compound & method & remark & result \\
\hline
Cl adatom on freestanding 1L-MoS$_2$ (2H, biaxial strain ε = +4%) & hybrid DFT (HSE06) & not checked against measurements & E$_{form}$ (neutral, from Cl$_2$ gas) 0.74 eV \\
Cs adsorbed on free-standing single-layer h-BN & hybrid DFT (HSE06) & the electrons may not be bound; lacks dispersion, which matters here; not checked against measurements & formation energy of the neutral defect relative to bulk bcc Cs 0.66 eV \\